First-principles data

compound; symmetry; functional; highest spin moment of any atom [Bohr magnetons]
rhombohedral F6FrRu; R-3m; PBEsol; 1.723